the reaction Ir(C2H4)2(acac)* + H* → Ir(C2H4)2* + Hacac* on Ir(111) (Hacac: acetylacetone (enol), acac: acetylacetonate) was studied in RPBE//rev-vdW-DF2 (remark: only an estimate, as no saddle converged), where its barrier height from the separately adsorbed reactants equals 0.12 eV.